DFT results

We ran mBEEF on Ga substituting for Zn (4-fold site) in LaZn3N3 (space group P63/mmc) (1 in 18) (remark: doubtful) and found that its net spin magnetic moment per cell is 0.500 μB and its maximum local spin moment is 0.078 μB.
When Ca substituting for W in BaWO4 (space group C2/c) (1 in 4) is calculated with PBEsol+U, the net spin magnetic moment per cell is 4 μB and the maximum local spin moment is 0.858 μB.
When Ag incorporated on the Pd sublattice (Ag_Pd) in BaPdCl4 (space group Pbcn) (1 in 4) is calculated with TASK, the net spin magnetic moment per cell is 1.01 μB and the maximum local spin moment is 0.376 μB.
When a neutral K vacancy (V_K) (6-fold site) in K3CrH6 (space group Fm-3m) (40-atom cell) is calculated with DFT-PBEsol, the net spin magnetic moment per cell is 11 μB and the maximum local spin moment is 2.094 μB.
When P incorporated on the Se sublattice (P_Se) (site 3 of 3) in Mg3Zn5S5Se3 (space group Pm) (1 in 6) is calculated with DFT-PBEsol (remark: doubtful: the moment doesn't fit the electron count, so bands are partly filled on this k-mesh), the net spin magnetic moment per cell is 0.556 μB and the maximum local spin moment is 0.149 μB.
We ran optB88-vdW on Mo incorporated on the Ta sublattice (Mo_Ta) in tantala (Ta2O5) (space group Cmmm) (12.5% Mo) and found that its net spin magnetic moment per cell is 1 μB and its maximum local spin moment is 0.725 μB.
We ran DD-r2SCANH on Ge incorporated on the B sublattice (Ge_B) in rubidium tetracyanoborate (RbBC4N4) (space group I41/a) (1 in 4) and found that its net spin magnetic moment per cell is 1 μB.
We ran DFT-r2SCAN on a neutral Al interstitial (Al_i) in CaAl2Se4 (space group Cccm) (28-atom cell) (remark: doubtful) and found that its net spin magnetic moment per cell is 0.500 μB and its maximum local spin moment is 0.174 μB.
When Sb incorporated on the Cd sublattice (Sb_Cd) in stannite Cu2CdSiTe4 (space group I-42m) (1 in 4) is calculated with DFT-HSE06 (remark: doubtful), the net spin magnetic moment per cell is 0.245 μB and the maximum local spin moment is 0.071 μB.
When a neutral Ge vacancy (V_Ge) (site 9 of 10) in SnGe10Si (space group P3m1) (48-atom cell) is calculated with DFT (LDA) (remark: doubtful), the net spin magnetic moment per cell is 0.152 μB and the maximum local spin moment is 0.044 μB.
We ran r2SCAN+rVV10 on As incorporated on the S sublattice (As_S) (site 1 of 4) in Tl3Cu3Ta2S8 (space group P1) (1 in 16) and found that its net spin magnetic moment per cell is 1 μB and its maximum local spin moment is 0.242 μB.
When As incorporated on the Te sublattice (As_Te) (site 1 of 3) in Ga4Al4Te3Se5 (space group P3m1) (1 in 9) is calculated with r2SCAN+D3(BJ) (remark: doubtful), the net spin magnetic moment per cell is 0.333 μB and the maximum local spin moment is 0.049 μB.
When a neutral As vacancy (V_As) (8-fold site) in RbK3Cu2As2 (space group Pm) (32-atom cell) is calculated with DFT-r2SCAN, the net spin magnetic moment per cell is 1 μB and the maximum local spin moment is 0.052 μB.
When a neutral Fe vacancy (V_Fe) in Sr2FeNiO6 (space group Fm-3m) (40-atom cell) is calculated with DFT-HSE06 (remark: doubtful), the net spin magnetic moment per cell is 16.77 μB.
When Pb incorporated on the Ni sublattice (Pb_Ni) in B2 NiMn (1 in 16) is calculated with DFT-r2SCAN (remark: doubtful), the net spin magnetic moment per cell is 75.75 μB.
We ran LC-ωPBE on Sn incorporated on the Se sublattice (Sn_Se) in rocksalt magnesium selenide (1 in 27) and found that its net spin magnetic moment per cell is 2 μB and its maximum local spin moment is 0.682 μB.
We ran DFT-PBEsol on Ir incorporated on the Cu sublattice (Ir_Cu) in stannite copper cadmium tin selenide (1 in 8) (remark: doubtful: the moment doesn't fit the electron count, so bands are partly filled on this k-mesh) and found that its net spin magnetic moment per cell is 0.518 μB and its maximum local spin moment is 0.187 μB.
We ran DFT-r2SCAN on a neutral Li antisite on the Fe site (Li_Fe) (site 3 of 3) in Li4NbFe3O12 (space group P2) (40-atom cell) (remark: not the ground state) and found that its net spin magnetic moment per cell is 15 μB and its maximum local spin moment is 2.386 μB.
When a neutral H interstitial (H_i) in BaSbAsO6 (space group P312) (27-atom cell) is calculated with DFT (LDA), the net spin magnetic moment per cell is 0.988 μB and the maximum local spin moment is 0.213 μB.
We ran DFT-PBEsol on a neutral Cu vacancy (V_Cu) in Cs2Cu3SnF12 (space group R-3m) (36-atom cell) (remark: not the ground state; doubtful: the moment doesn't fit the electron count, so bands are partly filled on this k-mesh) and found that its net spin magnetic moment per cell is 2.388 μB and its maximum local spin moment is 0.804 μB.
We ran DFT-r2SCAN on a neutral I antisite on the Pt site (I_Pt) in a sheet of AcPtI (24-atom cell) (remark: doubtful: the moment doesn't fit the electron count, so bands are partly filled on this k-mesh) and found that its net spin magnetic moment per cell is 0.555 μB and its maximum local spin moment is 0.022 μB.
We ran DFT-HSE06 on a neutral N interstitial in Sc2MnPt9 (space group P4/mmm) (24-atom cell) and found that its net spin magnetic moment per cell is 11.9 μB and its maximum local spin moment is 4.340 μB.
We ran DFT-r2SCAN on O incorporated on the N sublattice (O_N) in Y2ScAlN4 (space group I-4) (25% O) and found that its net spin magnetic moment per cell is 0.991 μB and its maximum local spin moment is 0.107 μB.
We ran DFT-r2SCAN on Cu incorporated on the Mg sublattice (Cu_Mg) in Mg2InCr3S8 (space group R-3m) (1 in 4) (remark: not the ground state) and found that its net spin magnetic moment per cell is 17 μB and its maximum local spin moment is 2.897 μB.